Relaxed structures from a DFT study of Ga on Al's site at the Al core of the 90° Shockley partial in AlSb (F-43m)

They can include metastable forms and reference structures, such as a clean host or a free molecule. Learned potentials proposed many of the starting structures, and made any amorphous part.

The defect in the dipole's cell (Al287GaSb288, charge -2), relaxed in r2SCAN:
576
Lattice="21.3824 -21.4636 0.0156 23.9224 21.4636 -0.0279 0 0 17.4789" pbc="T T T"
Sb 22.24 -18.337 0.018
Al 24.739 -17.433 0.021
Sb 17.062 -14.754 0.014
Sb 24.63 -14.755 0.016
Al 19.59 -13.854 0.018
Al 27.118 -13.815 0.009
Sb 11.958 -11.176 0.022
Sb 19.56 -11.17 0.016
Sb 27.086 -11.152 0.009
Al 22.088 -10.278 0.016
Sb 22.129 -7.598 0.019
Sb 29.615 -7.615 0.01
Al 32.129 -6.756 0.028
Al 9.37 -6.669 0.02
Al 17.095 -6.688 0.01
Al 24.656 -6.695 0.018
Sb 32.178 -4.091 0.025
Sb 9.276 -3.989 0.023
Sb 17.227 -4.012 0.007
Sb 24.79 -4.016 0.021
Al 4.172 -3.119 0.016
Al 19.796 -3.124 0.018
Al 27.324 -3.11 0.02
Sb 20.175 -0.464 0.018
Al 1.231 0.454 0.029
Al 22.711 0.454 0.022
Sb 23.03 3.123 0.014
Sb 38.57 3.07 0.005
Sb 15.631 3.24 0.005
Al 25.571 4.03 0.018
Al 33.304 3.958 0.048
Al 41.089 4.024 -0.007
Al 18.12 4.073 0.015
Sb 18.198 6.729 0.012
Sb 25.689 6.709 0.011
Sb 33.322 6.662 0.012
Al 20.698 7.617 0.007
Al 28.229 7.594 0.017
Al 35.871 7.573 0
Sb 13.207 10.263 -0.004
Sb 20.722 10.285 0.006
Sb 28.265 10.279 0.006
Al 15.725 11.096 0.008
Al 23.226 11.189 -0.001
Al 30.798 11.175 0.013
Sb 15.707 13.741 0.024
Sb 23.185 13.865 -0.008
Sb 30.77 13.862 -0.002
Al 18.178 14.69 -0.017
Al 25.695 14.762 -0.008
Sb 25.581 17.438 -0.018
Al 20.539 18.32 -0.022
Al 34.699 -3.292 0.14
Sb 3.784 -0.451 0.097
Al 8.666 0.436 0.069
Ga 15.016 0.669 0.351
Sb 35.179 -0.678 0.497
Al 12.709 0.663 1.409
Sb 13.324 -3.892 2.023
Sb 37.811 -0.647 2.018
Al 13.261 -6.599 2.121
Sb 11.947 3.178 2.057
Al 7.063 4.083 2.147
Al 9.471 7.642 2.127
Sb 18.475 -18.327 2.198
Al 20.986 -17.422 2.204
Sb 20.868 -14.747 2.2
Sb 28.362 -14.719 2.177
Al 15.746 -13.895 2.2
Al 23.381 -13.851 2.199
Sb 15.749 -11.188 2.193
Sb 23.346 -11.175 2.197
Sb 30.822 -11.171 2.176
Al 18.289 -10.279 2.203
Al 25.855 -10.265 2.199
Al 33.336 -10.337 2.195
Al 10.694 -10.237 2.212
Sb 33.322 -7.692 2.209
Sb 18.335 -7.588 2.21
Sb 25.891 -7.594 2.2
Sb 10.707 -7.521 2.201
Al 35.843 -6.912 2.239
Al 20.881 -6.699 2.206
Al 28.405 -6.698 2.197
Sb 5.492 -3.993 2.209
Sb 21.022 -4.018 2.215
Sb 28.518 -4.025 2.205
Al 38.234 -3.281 2.179
Al 31.042 -3.151 2.224
Al 15.969 -3.057 2.166
Al 23.573 -3.108 2.208
Al 8.018 -3.04 2.246
Sb 31.338 -0.48 2.218
Sb 16.535 -0.436 2.247
Sb 23.951 -0.444 2.203
Al 19.032 0.445 2.225
Al 26.539 0.451 2.181
Al 42.793 0.468 2.164
Sb 4.604 3.119 2.188
Sb 19.297 3.117 2.198
Sb 26.845 3.124 2.19
Al 37.166 3.876 2.186
Al 21.807 4.028 2.2
Al 29.43 3.98 2.206
Al 14.395 4.155 2.154
Sb 37.131 6.605 2.178
Sb 21.925 6.704 2.192
Sb 29.509 6.677 2.192
Sb 14.449 6.796 2.189
Al 16.964 7.609 2.196
Al 24.441 7.613 2.194
Al 32.064 7.557 2.221
Sb 16.973 10.262 2.205
Sb 24.481 10.293 2.187
Sb 32.09 10.269 2.195
Al 19.466 11.168 2.189
Al 27.004 11.194 2.187
Sb 19.423 13.836 2.184
Sb 26.977 13.877 2.18
Al 21.915 14.746 2.177
Al 29.503 14.787 2.185
Sb 21.796 17.417 2.166
Al 24.283 18.331 2.165
Sb 23.935 21.003 2.173
Sb 35.814 -4.296 2.304
Al 5.104 0.463 2.256
Sb 34.52 3.05 2.259
Sb 7.707 -0.365 2.415
Al 33.823 0.445 2.441
Sb 12.783 -0.405 3.937
Sb 14.505 -7.522 4.343
Al 12.165 -3.003 4.265
Sb 41.541 -0.453 4.314
Al 38.936 0.403 4.262
Sb 15.553 3.116 4.322
Al 41.074 4.01 4.348
Al 10.74 4.121 4.271
Sb 10.721 6.778 4.297
Al 20.541 18.343 4.346
Sb 22.252 -18.33 4.386
Al 24.751 -17.425 4.389
Sb 17.059 -14.768 4.379
Sb 24.633 -14.751 4.383
Al 19.587 -13.863 4.383
Al 27.131 -13.845 4.377
Sb 11.958 -11.193 4.388
Sb 19.564 -11.181 4.381
Sb 27.09 -11.175 4.379
Al 22.091 -10.283 4.382
Al 29.594 -10.282 4.367
Al 14.483 -10.235 4.367
Sb 22.139 -7.605 4.383
Sb 29.607 -7.623 4.381
Al 32.116 -6.765 4.391
Al 17.068 -6.656 4.39
Al 24.661 -6.69 4.385
Al 9.451 -6.544 4.391
Sb 32.146 -4.116 4.422
Sb 39.471 -4.085 4.394
Sb 17.165 -3.967 4.4
Sb 24.804 -4.017 4.386
Sb 9.482 -3.81 4.396
Al 4.143 -3.129 4.382
Al 19.758 -3.107 4.39
Al 27.334 -3.105 4.401
Sb 35.126 -0.683 4.392
Sb 3.779 -0.458 4.38
Sb 27.707 -0.446 4.4
Al 15.284 0.428 4.418
Al 1.252 0.463 4.362
Al 22.701 0.454 4.399
Sb 23.043 3.123 4.378
Sb 30.67 3.075 4.414
Sb 38.543 3.076 4.357
Sb 8.244 3.26 4.362
Al 18.057 4.008 4.374
Al 25.586 4.028 4.375
Sb 33.322 6.626 4.425
Sb 18.17 6.681 4.379
Sb 25.704 6.714 4.37
Al 20.675 7.586 4.375
Al 28.244 7.61 4.369
Al 35.867 7.551 4.372
Al 13.215 7.651 4.37
Sb 13.207 10.297 4.375
Sb 20.709 10.258 4.369
Sb 28.291 10.304 4.365
Al 15.728 11.118 4.397
Al 23.213 11.173 4.37
Al 30.828 11.22 4.372
Sb 15.708 13.761 4.423
Sb 23.174 13.849 4.362
Sb 30.838 13.929 4.362
Al 18.176 14.713 4.376
Al 25.682 14.75 4.361
Sb 25.561 17.424 4.352
Al 34.636 -3.256 4.455
Sb 20.14 -0.446 4.459
Al 30.29 0.392 4.525
Al 33.283 3.909 4.476
Al 8.825 0.669 4.698
Al 11.187 0.659 5.778
Sb 11.914 3.17 6.438
Sb 15.76 -11.167 6.547
Sb 30.834 -11.17 6.545
Al 13.255 -6.6 6.548
Sb 13.311 -3.89 6.541
Sb 37.93 -0.482 6.533
Al 42.803 0.46 6.494
Al 14.407 4.042 6.519
Sb 14.435 6.71 6.536
Al 9.483 7.634 6.497
Sb 19.435 13.807 6.546
Sb 26.966 13.856 6.543
Al 21.918 14.749 6.546
Al 29.489 14.759 6.541
Sb 21.803 17.425 6.532
Al 24.293 18.339 6.539
Sb 23.979 21.018 6.531
Sb 18.457 -18.334 6.564
Al 20.975 -17.432 6.57
Sb 20.862 -14.752 6.57
Sb 28.364 -14.71 6.576
Al 15.775 -13.863 6.561
Al 23.377 -13.856 6.569
Sb 23.342 -11.178 6.568
Al 18.298 -10.276 6.562
Al 25.852 -10.265 6.56
Al 33.341 -10.304 6.571
Al 10.693 -10.243 6.571
Sb 33.334 -7.655 6.58
Sb 18.343 -7.593 6.558
Sb 25.89 -7.593 6.569
Sb 10.705 -7.527 6.571
Al 35.841 -6.815 6.616
Al 20.885 -6.705 6.563
Al 28.405 -6.693 6.567
Sb 5.467 -4.028 6.556
Sb 21.02 -4.03 6.559
Sb 28.528 -4.028 6.582
Al 38.226 -3.153 6.564
Al 7.98 -3.063 6.561
Al 23.565 -3.118 6.563
Al 15.924 -3.036 6.609
Al 31.022 -3.047 6.587
Sb 23.919 -0.455 6.569
Sb 31.708 -0.486 6.6
Al 18.827 0.448 6.632
Al 4.895 0.454 6.606
Al 26.448 0.467 6.553
Sb 34.693 3.004 6.648
Sb 4.601 3.131 6.562
Sb 19.27 3.106 6.563
Sb 26.82 3.135 6.566
Al 21.795 4.011 6.558
Al 29.391 4.025 6.57
Al 37.233 3.956 6.567
Al 7.07 4.093 6.573
Sb 21.92 6.692 6.557
Sb 29.49 6.711 6.564
Sb 37.172 6.66 6.554
Al 16.943 7.58 6.563
Al 24.44 7.598 6.554
Al 32.044 7.582 6.583
Sb 16.966 10.239 6.578
Sb 24.478 10.278 6.552
Sb 32.083 10.286 6.562
Al 19.465 11.143 6.554
Al 27 11.175 6.55
Sb 35.808 -4.172 6.652
Sb 7.382 -0.442 6.656
Sb 16.215 -0.365 6.781
Al 35.295 0.352 6.795
Sb 11.154 -0.429 8.293
Al 11.794 -3.029 8.628
Al 30.206 0.4 8.577
Al 39.175 0.443 8.646
Al 10.748 4.108 8.635
Al 27.121 -13.812 8.747
Sb 27.09 -11.149 8.747
Al 14.488 -10.271 8.736
Al 29.602 -10.275 8.73
Sb 14.534 -7.574 8.71
Sb 29.62 -7.612 8.747
Al 17.089 -6.694 8.747
Sb 39.478 -4.125 8.714
Sb 17.221 -4.016 8.744
Al 19.789 -3.13 8.75
Al 27.294 -3.107 8.74
Sb 20.158 -0.469 8.748
Sb 41.68 -0.469 8.714
Sb 27.636 -0.446 8.738
Al 22.687 0.456 8.737
Sb 8.305 3.125 8.727
Sb 23.026 3.123 8.748
Sb 30.645 3.076 8.739
Sb 38.579 3.083 8.749
Sb 15.635 3.263 8.74
Al 25.567 4.031 8.747
Al 41.096 4.036 8.732
Al 18.129 4.078 8.75
Sb 18.203 6.733 8.748
Sb 25.687 6.71 8.746
Sb 10.713 6.762 8.68
Al 13.219 7.611 8.718
Al 20.704 7.616 8.744
Al 35.854 7.557 8.732
Sb 13.212 10.262 8.723
Sb 20.726 10.283 8.743
Sb 28.263 10.282 8.743
Al 23.23 11.187 8.737
Al 30.798 11.174 8.749
Sb 23.189 13.862 8.73
Sb 30.77 13.862 8.735
Al 18.183 14.682 8.726
Al 25.698 14.76 8.731
Sb 25.586 17.436 8.722
Al 20.547 18.313 8.724
Sb 22.246 -18.336 8.757
Al 24.743 -17.431 8.759
Sb 24.633 -14.753 8.754
Sb 17.064 -14.746 8.752
Al 19.592 -13.85 8.756
Sb 11.95 -11.188 8.759
Sb 19.559 -11.169 8.754
Al 22.087 -10.278 8.752
Sb 22.123 -7.6 8.756
Al 9.37 -6.668 8.758
Al 24.647 -6.697 8.751
Al 32.13 -6.745 8.764
Sb 32.171 -4.083 8.763
Sb 9.277 -3.988 8.761
Sb 24.77 -4.023 8.756
Al 4.176 -3.119 8.756
Sb 3.798 -0.45 8.842
Al 8.664 0.435 8.803
Al 1.251 0.457 8.778
Al 33.263 3.892 8.779
Sb 33.314 6.615 8.756
Al 28.225 7.599 8.75
Al 15.719 11.127 8.758
Sb 15.692 13.783 8.787
Al 34.691 -3.3 8.899
Al 15.096 0.675 9.07
Sb 35.163 -0.682 9.35
Al 12.731 0.664 10.146
Sb 37.815 -0.653 10.653
Sb 13.32 -3.892 10.763
Sb 11.938 3.174 10.801
Sb 18.484 -18.322 10.934
Al 20.995 -17.42 10.942
Sb 20.869 -14.746 10.937
Sb 28.364 -14.721 10.914
Al 15.742 -13.896 10.936
Al 23.382 -13.853 10.936
Sb 15.743 -11.19 10.931
Sb 23.342 -11.178 10.934
Sb 30.827 -11.174 10.911
Al 33.348 -10.354 10.925
Al 18.284 -10.281 10.941
Al 25.851 -10.271 10.936
Al 10.691 -10.238 10.947
Sb 33.336 -7.712 10.928
Sb 18.326 -7.591 10.95
Sb 25.879 -7.601 10.935
Sb 10.706 -7.522 10.939
Al 20.871 -6.704 10.943
Al 28.393 -6.711 10.928
Al 13.259 -6.599 10.86
Sb 5.495 -3.993 10.949
Sb 28.484 -4.038 10.927
Al 38.248 -3.284 10.908
Al 30.999 -3.16 10.94
Al 15.967 -3.067 10.91
Al 23.545 -3.114 10.939
Sb 31.244 -0.481 10.861
Sb 23.857 -0.445 10.95
Al 26.404 0.472 10.908
Al 42.819 0.476 10.907
Sb 4.606 3.118 10.927
Sb 19.295 3.112 10.936
Sb 26.818 3.133 10.935
Al 37.163 3.88 10.92
Al 21.805 4.024 10.938
Al 29.403 4 10.93
Al 7.065 4.082 10.885
Al 14.384 4.151 10.897
Sb 37.121 6.606 10.914
Sb 21.926 6.701 10.931
Sb 29.495 6.692 10.934
Sb 14.45 6.793 10.927
Al 9.474 7.639 10.864
Al 16.965 7.605 10.932
Al 24.441 7.612 10.931
Al 32.057 7.551 10.949
Sb 16.975 10.259 10.938
Sb 24.482 10.292 10.926
Sb 32.088 10.265 10.931
Al 19.471 11.16 10.929
Al 27.003 11.194 10.926
Sb 19.431 13.827 10.923
Sb 26.979 13.877 10.92
Al 21.922 14.74 10.918
Al 29.504 14.787 10.923
Sb 21.807 17.411 10.907
Al 24.293 18.328 10.907
Sb 23.953 21.002 10.922
Al 35.834 -6.862 11.016
Sb 21 -4.023 10.954
Al 8.021 -3.039 10.986
Sb 16.543 -0.447 11.012
Al 19.039 0.438 10.971
Al 5.112 0.463 11.001
Sb 34.512 3.015 11.02
Sb 35.793 -4.217 11.11
Sb 7.713 -0.365 11.156
Al 33.723 0.429 11.289
Sb 12.773 -0.405 12.678
Al 38.905 0.44 12.939
Al 12.164 -3.001 13.009
Sb 41.499 -0.46 13.013
Al 30.092 0.445 13.041
Al 10.736 4.123 13.01
Sb 10.719 6.778 13.037
Sb 22.252 -18.333 13.127
Al 24.752 -17.431 13.129
Sb 17.06 -14.76 13.116
Sb 24.626 -14.76 13.122
Al 19.59 -13.862 13.12
Al 27.125 -13.861 13.115
Sb 11.956 -11.188 13.126
Sb 19.561 -11.181 13.119
Sb 27.074 -11.196 13.116
Al 22.087 -10.287 13.119
Al 29.579 -10.321 13.102
Al 14.482 -10.233 13.106
Sb 29.57 -7.67 13.112
Sb 22.127 -7.609 13.12
Sb 14.503 -7.521 13.083
Al 32.092 -6.888 13.112
Al 17.066 -6.655 13.133
Al 24.648 -6.701 13.118
Al 9.452 -6.544 13.13
Sb 32.075 -4.256 13.1
Sb 39.476 -4.095 13.123
Sb 17.16 -3.965 13.149
Sb 24.771 -4.027 13.119
Sb 9.482 -3.811 13.136
Al 4.148 -3.13 13.123
Al 19.752 -3.108 13.137
Al 27.294 -3.124 13.111
Sb 3.785 -0.458 13.125
Sb 27.573 -0.451 13.106
Al 1.256 0.462 13.112
Sb 15.549 3.112 13.063
Sb 23.033 3.125 13.126
Sb 30.653 3.089 13.14
Sb 38.554 3.104 13.084
Sb 8.241 3.26 13.102
Al 18.055 3.999 13.112
Al 25.571 4.038 13.118
Al 41.094 4.022 13.081
Sb 18.171 6.672 13.113
Sb 25.698 6.721 13.115
Al 13.216 7.642 13.111
Al 20.675 7.581 13.115
Al 28.237 7.618 13.113
Al 35.864 7.558 13.107
Sb 13.207 10.288 13.115
Sb 20.711 10.254 13.11
Sb 28.288 10.309 13.108
Al 15.73 11.102 13.131
Al 23.215 11.169 13.111
Al 30.827 11.223 13.107
Sb 23.179 13.845 13.104
Sb 30.838 13.931 13.1
Al 18.182 14.7 13.113
Al 25.686 14.748 13.103
Sb 25.566 17.423 13.095
Al 20.542 18.335 13.078
Sb 20.12 -0.446 13.223
Al 15.271 0.424 13.177
Al 22.673 0.458 13.167
Al 33.282 3.923 13.211
Sb 33.315 6.636 13.162
Sb 15.715 13.746 13.159
Al 34.508 -3.318 13.282
Al 8.826 0.67 13.44
Sb 33.989 -0.693 13.762
Al 11.186 0.661 14.52
Sb 31.381 -0.665 15.088
Sb 37.921 -0.504 15.181
Al 42.752 0.454 15.224
Sb 11.912 3.172 15.177
Al 9.48 7.627 15.239
Sb 18.453 -18.336 15.301
Al 20.973 -17.436 15.309
Sb 20.855 -14.758 15.31
Sb 28.361 -14.715 15.317
Al 23.371 -13.866 15.309
Al 15.79 -13.847 15.302
Sb 15.767 -11.155 15.287
Sb 23.33 -11.189 15.308
Sb 30.829 -11.179 15.287
Al 18.305 -10.27 15.303
Al 25.839 -10.287 15.3
Al 33.34 -10.326 15.316
Al 10.694 -10.239 15.311
Sb 33.328 -7.68 15.323
Sb 18.347 -7.589 15.3
Sb 25.861 -7.618 15.306
Sb 10.706 -7.525 15.311
Al 35.84 -6.857 15.347
Al 28.376 -6.75 15.302
Al 20.889 -6.703 15.306
Al 13.256 -6.599 15.289
Sb 28.442 -4.086 15.304
Sb 5.468 -4.029 15.298
Sb 21.023 -4.028 15.305
Sb 13.312 -3.891 15.283
Al 30.961 -3.295 15.283
Al 38.211 -3.185 15.285
Al 7.981 -3.065 15.301
Al 23.569 -3.118 15.311
Sb 23.925 -0.453 15.326
Al 26.451 0.479 15.315
Sb 4.6 3.129 15.304
Sb 19.266 3.106 15.308
Sb 26.814 3.143 15.308
Al 14.409 4.035 15.266
Al 21.789 4.012 15.306
Al 29.382 4.026 15.303
Al 37.27 4.003 15.308
Al 7.068 4.089 15.315
Sb 14.434 6.705 15.28
Sb 21.917 6.692 15.302
Sb 29.489 6.712 15.303
Sb 37.187 6.695 15.29
Al 16.944 7.565 15.298
Al 24.436 7.599 15.301
Al 32.04 7.599 15.319
Sb 16.972 10.221 15.307
Sb 24.477 10.279 15.296
Sb 32.081 10.298 15.299
Al 19.466 11.141 15.294
Al 27 11.176 15.295
Sb 19.436 13.808 15.287
Sb 26.967 13.857 15.286
Al 21.918 14.75 15.283
Al 29.49 14.758 15.281
Sb 21.801 17.428 15.27
Al 24.29 18.341 15.276
Sb 23.944 21.017 15.26
Sb 35.802 -4.212 15.394
Al 15.921 -3.023 15.359
Sb 7.386 -0.443 15.4
Al 4.899 0.452 15.351
Al 18.809 0.45 15.396
Sb 34.73 3.083 15.388
Sb 16.19 -0.35 15.557
Al 35.461 0.481 15.611
Sb 11.156 -0.434 17.032
Al 11.795 -3.035 17.369
Sb 41.622 -0.467 17.446
Sb 27.767 -0.449 17.43
Al 30.37 0.445 17.422
Al 39.081 0.403 17.396
Al 10.748 4.109 17.373
Sb 10.711 6.762 17.423
Al 14.496 -10.263 17.479
Al 29.599 -10.278 17.472
Sb 14.54 -7.568 17.451
Sb 39.467 -4.111 17.453
Sb 8.305 3.125 17.469
Sb 30.697 3.112 17.458
Al 13.216 7.612 17.461
